Computed values

chlorine-passivated (2×1) reconstruction of the germanium (001) surface, outside the reaction site, reaction C2H2(g) → C2H2* (addition to dangling bonds; one C atom bonds to each site) at the two atoms of one dimer (bare Ge and bare Ge), 2.56 nm² cell / HSE06-D3(BJ)//r2SCAN+rVV10 (remark: r2SCAN+rVV10 missed its lab check on barriers) / ΔE‡ (from the adsorbed state) 0.34 eV / apparent activation energy (TS relative to the separated reactants) -0.58 eV / energy barrier of the reverse step 1.71 eV
(101) surface of α-cristobalite SiO2 with 4.9 Q³ silanols per nm², reaction Zn-O-H* + GaMe3 → Zn-O-GaMe2* + CH4 (next cycle's ligand exchange; following O-H* + ZnMe2 → O-ZnMe* + CH4 and then O-ZnMe* + H2O → O-Zn(OH)* + CH4; the grafted Zn is bonded to one O and one OH of the surface), 1.63 nm² cell / rev-vdW-DF2//r2SCAN+rVV10 (remark: r2SCAN+rVV10 missed its lab check on barriers; a higher saddle may lie on the way; a lower path may exist) / intrinsic activation energy (adsorbed state to transition state) 0.93 eV / ΔE‡ relative to separated reactants 0.07 eV / reverse activation energy relative to the adsorbed products 1.39 eV
otherwise H-covered Si(110), reaction F* + H* → HF(g) (recombinative desorption) at two top atoms that face each other across a trough (Si-F and Si-H), 1.25 nm² cell / RPBE//r2SCAN+rVV10 (remark: r2SCAN+rVV10 missed its lab check on barriers; a spin crossing wasn't calculated; no saddle was found) / activation energy 2.89 eV / energetic span of the reaction path, desorption included (largest rise from any state to a later one) 3.03 eV
β-Si3N4(0001) surface with 6.0 NH2/nm² and 6.0 NH/nm², reaction N-SiI3* + NH3 → N-SiI2(NH2)* + HI (co-reactant's ligand exchange; following N-H* + SiI4 → N-SiI3* + HI; the grafted Si is bonded to one NH of the surface), 1.50 nm² cell / HSE06-D3(BJ)//r2SCAN+rVV10 (remark: r2SCAN+rVV10 missed its lab check on barriers) / energy barrier, largest rise from a minimum to a saddle point 0.62 eV / ΔE‡ relative to separated reactants 0.09 eV / reverse activation barrier from an intermediate 0.83 eV / overall barrier for reaction and desorption, taken as the largest uphill energy difference from any earlier to any later state 1.01 eV
Si0.5Ge0.5(100)(2×1) with two H per dimer (one on each atom), etch step (*Ge)(*Si)(*SiH)Ge(OH) + H2O(g) → (*Ge)(*Si)Ge(OH)2 + *SiH2 (H2O breaking the Ge-Si dimer bond), at the Ge that starts bonded to O at 1.81, Si at 2.40, Si at 2.48 and Ge at 2.45 Å, whose 2.48 Å bond breaks, 1.22 nm² cell / rev-vdW-DF2//r2SCAN+rVV10 (remark: r2SCAN+rVV10 missed its lab check on barriers; one random arrangement of the alloy) / barrier height ΔE‡ above the adsorbed pre-reaction complex 1.31 eV / E(TS) − E(separated reactants) 0.85 eV / E_a (reverse) 1.16 eV
non-crystalline SiOₓ of composition x = 1.5 (Si44O66 cell), reaction Si-O + NH3 → Si-NH2 + H-O of one molecule with one Si-O bond, at one 1.61 Å bond picked as typical, with the attacked Si bonded to 4 O, and the leaving O to 2 Si at an angle of 165° to the bond / r2SCAN+rVV10 (remark: barely checked against measurements; the glass is a bond-switching model; other bonds change too; probably about 0.2 eV too low, to judge by coupled cluster on molecules; includes the molecule's move from another atom, where it may react more easily) / barrier height from the molecule's lowest-energy configuration adjacent to the bond 2.59 eV
hydroxylated rutile SnO2(110), with 4.7 terminal OH and 4.7 bridging OH per nm², reaction O-Ga(NMe2)2* + H2O → O-Ga(NMe2)(OH)* + HNMe2 (co-reactant's ligand exchange; following O-H* + Ga(NMe2)3 → O-Ga(NMe2)2* + HNMe2; the grafted Ga is bonded to one O and one OH of the surface), 1.29 nm² cell / RPBE//r2SCAN+rVV10 (remark: r2SCAN+rVV10 missed its lab check on barriers; a barrierless path may exist; a structure isn't fully relaxed; charge probably enters the slab's conduction band, so it's sensitive to the k-mesh and method; sensitive to the slab's thickness; the reference surface relaxed to a lower form; the starting surface has a lower form; the surface rearranged as it relaxed) / ΔE‡ (from the adsorbed state) 0.52 eV
amorphous Si2N2O with 1.7 NH2, 3.4 OH and 3.4 NH per nm², etch step (*NH)2(*O)SiF + HF(g) → (*NH)(*O)SiF2 + *NH2 (HF breaking the Si-N back bond), at the Si that starts bonded to F at 1.59, O at 1.64, N at 1.69 and N at 1.71 Å, whose 1.71 Å bond breaks, 1.18 nm² cell / r2SCAN+rVV10 (remark: this method missed its lab check on barriers; a higher saddle may lie on the way; its edge-sharing tetrahedra may be unusually reactive; one patch of a glass that a learned potential made; one site of one small amorphous model; the surface is metastable, as it has a lower form) / barrier height ΔE‡ above the adsorbed pre-reaction complex 1.27 eV